First-principles data

Q: What does DFT (PBEsol) give for SnSi2C3 [Cmc2_1, orthorhombic]?
A: The mean electronic relative permittivity is 8.238.

Q: What does DFT (PBEsol) give for Mg2Zn3CdO6 [Cm] (remark: doubtful)?
A: The mean electronic relative permittivity is 4.772 and the long-wavelength refractive index (mean over directions) is 2.185.

Q: What does DFT (r2SCAN) give for CsRb3H4 [Pm-3m]?
A: The mean electronic relative permittivity is 2.699, the long-wavelength refractive index (mean over directions) is 1.643 and the birefringence (extraordinary less ordinary index) is 0.000.

Task: estimate the DFT (PBEsol) result for Ga3AsP2O12 [C2, monoclinic].
Answer: mean electronic relative permittivity 2.886 and long-wavelength refractive index (mean over directions) 1.699